First-principles data

* cubic Ag in Fm-3m, In-Ni pair (In on Ag's site and Ni on Ag's site), cell with 108 lattice sites, actual separation 2.76 Å, nominal site separation 2.90 Å, 4 mutual host neighbours: r²SCAN nearest Ni–Ag separation 2.85 Å, off-center displacement of Ni 0.03 Å